DFT results

K2PtO2 in #36 / LDA / computed minimum direct energy gap: 1.713 eV
ordered Sr0.5Ca0.5Au in #38 / LDA / computed Eg: 0.00 eV
Ti2NiB2 in #127, constrained to the Ti2RuB2 lattice / HSE06 / computed Eg: 0.00 eV
C49 ZrSi2 / PBEsol / room-temperature resistivity: 15.7 μΩ-cm [measured: resistivity 35 μΩ cm]